r2SCAN on HSE06 geometries predicts that a Sb-for-Al substitution in alpha-aluminum oxide (space group R-3c, no. 167) (charge +1, spin 1/2, about C3 symmetry, nucleus: Al with 6 O at 1.84 to 1.98 Å, 3.25 Å from the atom with the most spin, mean of 3 alike) (remark: this charge is never the stable one; the isotropic part lacks core polarization) has an isotropic component of the aluminum-27 hyperfine interaction of -3.24 MHz and an axial part b of the aluminum-27 hyperfine interaction (A∥ = A<sub>iso</sub> + 2b) of 0.44 MHz.